Computed values

formula	symmetry	system	method	remark	result
the reaction Mo(OH)* → MoO* + H* on Si-terminated Mo5Si3(110)	-	-	rev-vdW-DF2	this method puts whole depositions too far uphill	reaction energy for separately adsorbed reactants and products -0.23 eV
diamond cubic Si	Fd-3m	Al on Si's site next to C on Si's site, charge -1, C3v symmetry, local vibrational mode: the 2nd highest of 2	PBEsol at r²SCAN's lattice	-	harmonic frequency calculated in the 64-atom host supercell with one k-point 578 cm-1
fluorinated bixbyite In2O3(111) slab with a bridging F surface density of 3.4 nm⁻²	-	etch step *InF + *O + HF(g) + H2O(g) → *InF-F + *O-H + H2O(g) (HF splitting its H-F bond over InF and O, with H2O as the proton's relay), at a site with one In that starts bonded to O at 2.15, O at 2.16, O at 2.20, O at 2.25, O at 2.27 and F at 2.28 Å, 1.78 nm² cell	HSE06-D3(BJ)//r²SCAN+rVV10	not checked against measurements; no saddle was found; other bonds change too; the barrier from the intact adsorbed state is unknown; the path is probably at a poor site	effective barrier (largest energy rise from an earlier to a later state along the pathway, including desorption) 0.45 eV
rearranged hydroxyl-terminated (OH) hexagonal La2O3(0001) slab in which Br atoms replace 2.5 OH groups per nm²	-	1.20 nm^2 surface supercell	r²SCAN+rVV10	a rebuilt layer, which a real surface needn't reach	ΔV_vac relative to the unmodified surface, referenced to the bulk-like potential in the slab interior 1.45 eV
an O vacancy with added 2 H near the interface of amorphous HfO2 on amorphous SiO2	-	0.3 Å into the amorphous HfO2 from interface 1	HSE	one site in one model; not checked against measurements	E_b (positive = bound) vs. 2 isolated interstitial H atoms 4.0 Å into a-SiO2, E_F at the CBM of a-HfO2 1.81 eV
the aqueous cleavage of the Si-Si bond of SiH2(OH)-SiH2OH (a cluster model of silicon) by OH⁻	-	3 further explicit waters, etchant at 1 mol/L, associative path	r²SCAN-D4/SMD//B3LYP-D4	this method missed its lab check	free energy of activation ΔG_act (25 °C, max. rise from reactants or any prior minimum) 59.8 kJ mol⁻¹; common logarithm of the transition-state theory (TST) rate per bond per second in 1 molar etchant at 25 °C 2.3
cleavage of bromine from surface-bound SiBrCH3, with SiCH3 and Br both staying adsorbed, on Mo3Si(110) terminated by silicon	-	-	harmonic transition-state theory on optB88-vdW//rev-vdW-DF2	the same calculation in rev-vdW-DF2 missed its lab check on barriers	log10 of the forward rate coefficient in s⁻¹ at 200 °C 11.0; log10 of the forward rate coefficient in s⁻¹ at 300 °C 11.3; log10 of the forward rate coefficient in s⁻¹ at 400 °C 11.6; log10 of the reverse rate constant in s⁻¹ at 300 °C, per site at unit coverages 10.4
anatase titanium(IV) oxide	-	Al substituting for Ti adjacent to N substituting for O, lowest-energy configuration for each charge state	HSE	the supercell may bias an open shell's anisotropy; not checked against measurements	lowest principal value of the force dipole tensor at defect charge q = +1, Fermi level at the top of the valence band (positive when it dilates the crystal) 3.0 eV; P_2 (principal elastic dipole components ordered P_1 ≤ P_2 ≤ P_3, positive = expansive), q = +1, E_F = E_VBM 12.9 eV; most positive principal value of the elastic dipole tensor for charge state +1, Fermi level pinned at the VBM (positive for an expansive defect) 14.5 eV